Within GGA-PBEsol, In2B3As2Sb3 [Cm] is found to have a mean distance from the B site to its 4 nearest neighbours of 2.158 Å.
In2BAlN4 [Cm] was studied in GGA-PBE, where its mean distance from the B site to its 4 nearest neighbours equals 1.770 Å.
B4PSb3 [Cm] was studied in GGA-PBEsol, where its mean distance from the B site to its 4 nearest neighbours equals 2.194 Å.
Within GGA-PBEsol, BAlAsSb [Pm] is found to have a mean distance from the B site to its 4 nearest neighbours of 2.251 Å.
Within GGA-PBE, In2GaBN4 [Cm] is found to have a mean distance from the B site to its 4 nearest neighbours of 1.732 Å.
B2AlN3 [Cm] was studied in GGA-PBEsol, where its mean distance from the B site to its 4 nearest neighbours equals 1.635 Å.